Task: estimate the PBE0-D3(BJ)//ωB97X-D3(BJ) result for gaseous RhO⁻ (triplet, anion of: rhodium monoxide) (remark: the singlet is spin-contaminated, so the true gap is probably about twice this).
Answer: relative electronic energy of the singlet (triplet = 0) 0.31 eV

Task: estimate the PBE0-D3(BJ)//ωB97X-D3(BJ) result for gaseous MoOCl(OH) (name: chloro(hydroxo)oxomolybdenum) (remark: the singlet is spin-contaminated, so the true gap may differ much).
Answer: relative electronic energy of the singlet (triplet = 0) 0.25 eV

Task: estimate the ωB97M-V//ωB97X-D3(BJ) result for gaseous NiCl2(PH3) (name: dichloro(phosphine)nickel) (remark: the singlet is spin-contaminated, so the true gap may differ much).
Answer: relative electronic energy of the singlet (triplet = 0) 0.34 eV

Q: What does PBE0-D3(BJ)//ωB97X-D3(BJ) give for gaseous WH5⁻ (triplet, anion of: tungsten pentahydride) (remark: the singlet is spin-contaminated, so the true gap is probably about twice this)?
A: The relative electronic energy of the singlet (triplet = 0) is 0.25 eV.

Task: estimate the r2SCAN-D4//ωB97X-D3(BJ) result for gaseous IrF(CO) (name: carbonylfluoroiridium) (remark: the singlet is spin-contaminated, so the true gap is probably about twice this).
Answer: relative electronic energy of the singlet (triplet = 0) 0.22 eV

Task: estimate the B2GP-PLYP-D3(BJ)//ωB97X-D3(BJ) result for gaseous Sb(SiMe3) (name: (trimethylsilyl)antimony) (remark: the singlet is spin-contaminated, so the true gap is probably about twice this).
Answer: relative electronic energy of the singlet (triplet = 0) 0.30 eV

Task: estimate the PBE0-D3(BJ)//ωB97X-D3(BJ) result for gaseous PdCp⁺ (triplet, cation of: (cyclopentadienyl)palladium) (remark: the singlet is spin-contaminated, so the true gap is probably about twice this).
Answer: relative electronic energy of the singlet (triplet = 0) 0.18 eV

Task: estimate the PBE0-D3(BJ)//ωB97X-D3(BJ) result for gaseous SiF(NH3)⁻ (triplet, in loosely held pieces, anion of: amminefluorosilicon) (remark: the singlet is spin-contaminated, so the true gap is probably about twice this).
Answer: relative electronic energy of the singlet (triplet = 0) 0.20 eV

Task: estimate the ωB97M-V//ωB97X-D3(BJ) result for gaseous Ni(EtCp)⁺ (triplet, cation of: (ethylcyclopentadienyl)nickel) (remark: the singlet is spin-contaminated, so the true gap is probably about twice this; a ground state's spin is unsure).
Answer: relative electronic energy of the singlet (triplet = 0) 0.33 eV

Q: What does PBE0-D3(BJ)//ωB97X-D3(BJ) give for gaseous Nb(NtBu)Br2⁻ (triplet, anion of: dibromo(tert-butylimido)niobium) (remark: the singlet is spin-contaminated, so the true gap may differ much)?
A: The relative electronic energy of the singlet (triplet = 0) is 0.21 eV.

Task: estimate the ωB97M-V//ωB97X-D3(BJ) result for gaseous Nb(NtBu)H2⁻ (triplet, anion of: (tert-butylimido)dihydridoniobium) (remark: the singlet is spin-contaminated, so the true gap is probably about twice this).
Answer: relative electronic energy of the singlet (triplet = 0) 0.22 eV

Q: What does r2SCAN-D4//ωB97X-D3(BJ) give for gaseous Cp⁺ (triplet, cation of: cyclopentadienyl radical) (remark: the singlet is spin-contaminated, so the true gap is probably about twice this)?
A: The relative electronic energy of the singlet (triplet = 0) is 0.20 eV.

Task: estimate the PBE0-D3(BJ)//ωB97X-D3(BJ) result for gaseous WCl3(NH2) (name: amidotrichlorotungsten) (remark: the singlet is spin-contaminated, so the true gap is probably about twice this).
Answer: relative electronic energy of the singlet (triplet = 0) 0.25 eV

Q: What does B2GP-PLYP-D3(BJ)//ωB97X-D3(BJ) give for gaseous MnH(CO)3 (name: tricarbonylhydridomanganese) (remark: a ground state's spin is unsure; spin-contaminated)?
A: The relative electronic energy of the singlet (triplet = 0) is -0.39 eV and the ΔEel(triplet → quintet) is 0.92 eV.

Task: estimate the r2SCAN-D4//ωB97X-D3(BJ) result for gaseous RhF6⁻ (triplet, anion of: rhodium hexafluoride) (remark: the singlet is spin-contaminated, so the true gap is probably about twice this).
Answer: relative electronic energy of the singlet (triplet = 0) 0.25 eV

Q: What does PBE0-D3(BJ)//ωB97X-D3(BJ) give for gaseous TiFCl (name: chlorofluorotitanium) (remark: the singlet is spin-contaminated, so the true gap is probably about twice this)?
A: The relative electronic energy of the singlet (triplet = 0) is 0.41 eV.

Q: What does ωB97M-V//ωB97X-D3(BJ) give for gaseous Si(vinyl)⁻ (triplet, anion of: vinylsilicon) (remark: the singlet is spin-contaminated, so the true gap is probably about twice this)?
A: The relative electronic energy of the singlet (triplet = 0) is 0.23 eV.

Q: What does r2SCAN-D4//ωB97X-D3(BJ) give for gaseous Rh(NH3)⁺ (triplet, cation of: amminerhodium) (remark: the singlet is spin-contaminated, so the true gap is probably about twice this)?
A: The relative electronic energy of the singlet (triplet = 0) is 0.39 eV.

Task: estimate the B2GP-PLYP-D3(BJ)//ωB97X-D3(BJ) result for gaseous NbBr4⁻ (triplet, anion of: niobium tetrabromide) (remark: the singlet is spin-contaminated, so the true gap is probably about twice this).
Answer: relative electronic energy of the singlet (triplet = 0) 0.37 eV

Q: What does B2GP-PLYP-D3(BJ)//ωB97X-D3(BJ) give for gaseous CuS⁺ (triplet, cation of: copper monosulfide) (remark: the singlet is spin-contaminated, so the true gap is probably about twice this)?
A: The relative electronic energy of the singlet (triplet = 0) is 0.42 eV.

Task: estimate the ωB97M-V//ωB97X-D3(BJ) result for gaseous MoBr2(CO)2 (name: dibromodicarbonylmolybdenum) (remark: the singlet is spin-contaminated, so the true gap is probably about twice this).
Answer: relative electronic energy of the singlet (triplet = 0) 0.22 eV

Q: What does PBE0-D3(BJ)//ωB97X-D3(BJ) give for gaseous TaH4⁻ (triplet, anion of: tantalum tetrahydride) (remark: the singlet is spin-contaminated, so the true gap is probably about twice this)?
A: The relative electronic energy of the singlet (triplet = 0) is 0.34 eV.

Task: estimate the ωB97M-V//ωB97X-D3(BJ) result for gaseous ZrF(NMe2) (name: (dimethylamido)fluorozirconium) (remark: the singlet is spin-contaminated, so the true gap may differ much; a ground state's spin is unsure).
Answer: relative electronic energy of the singlet (triplet = 0) -0.04 eV

Q: What does B2GP-PLYP-D3(BJ)//ωB97X-D3(BJ) give for gaseous Ru(dmae)2 (name: bis(2-dimethylaminoethoxo)ruthenium) (remark: the singlet is spin-contaminated, so the true gap may differ much; a ground state's spin is unsure)?
A: The relative electronic energy of the singlet (triplet = 0) is 0.13 eV.